Simulation summary

| Compound | Space group | Case | Method | Remark | Result |
|---|---|---|---|---|---|
| Al5N4 | R-3m | - | r2SCAN+D3(BJ) | - | crystallographic density D$_{x}$ 3.907 g/cm3; avg. NN distance r$_{NN}$ 2.020 angstrom; unit-cell edge length a 2.856 angstrom; c-axis lattice parameter 34.46 angstrom; first-shell ⟨d⟩ at the Al site 2.022 angstrom |
| ordered ZnGePSb$_{0.5}$As$_{0.5}$ | No. 1 | +2.4% biaxial strain in the (001) plane, other dimensions held | DFT-HSE06 | - | lowest zone-centre optic mode frequency (negative when imaginary) 77.84 1/cm |
| RbNaZnS$_{2}$ | No. 15 | - | DFT-HSE06 | - | calculated smallest valence-to-conduction band gap at the same k-point 3.410 eV; directionally averaged hole effective mass (harmonic mean) 0.979 m_0 |
| Ba$_{2}$SrF$_{6}$ | No. 71 | - | DFT-r2SCAN | - | calculated smallest valence-to-conduction band gap at the same k-point 7.402 eV |
| Pb$_{6}$ZnSTe$_{6}$ | No. 160 | - | DFT-HSE06 | doubtful: the cells may differ in a second way, such as a distortion that only some of them made, so their differences needn't come from the stated change | lowest zone-centre optic mode frequency (negative when imaginary) -29.52 1/cm |
| In$_{4}$SnO$_{8}$ | No. 12 | -0.8% uniaxial strain along [001] | DFT-r2SCAN | - | unit-cell parameter b 3.341 angstrom; c-axis lattice parameter 10.27 angstrom; crystallographic density D$_{x}$ 6.251 g/cm3; avg. NN distance r$_{NN}$ 2.051 angstrom; shortest center-to-vertex distance in the Sn coordination polyhedron 2.009 angstrom; longest center-to-vertex distance in the Sn coordination polyhedron 2.130 angstrom |
| CaPdCu$_{4}$ | No. 216 | on the lattice of CaPdAg4 | DFT-r2SCAN | - | density of states N(E) averaged over approximately E$_{F}$ ± 0.2 eV 0.336 states/eV per atom |
| ordered CdSnS$_{1.5}$Te$_{0.5}$ | No. 38 | on the lattice of Pb2Sn2S3Te | r2SCAN+rVV10 | - | calculated band gap 0.0 eV |